Simulation summary

1. InGaAlP₃ (P3m1), under uniaxial strain of -1.5% in the [1-100] direction: DFT (PBE) energy difference ΔE with respect to the unstrained lattice 1.781 meV/atom, uniaxial stress (tension positive) -1.633 GPa
2. CdZnSeTe (Pmm2), (100) biaxial strain, ε = -2.4%: DFT (PBE) energy difference ΔE with respect to the unstrained lattice 9.101 meV/atom, mean in-plane stress σ∥ (positive = tensile) -1.964 GPa
3. Ga₂BAs₃ (P3m1), (0001) biaxial strain, ε = -1%: MACE-MPA-0 (machine-learned potential) energy difference ΔE with respect to the unstrained lattice 1.910 meV/atom, mean in-plane stress σ∥ (positive = tensile) -1.498 GPa
4. MgO (Fm-3m), +1% uniaxial strain along [111]: rigid-ion Morse (force field) energy difference ΔE with respect to the unstrained lattice 0.778 meV/atom, uniaxial stress (tension positive) 2.630 GPa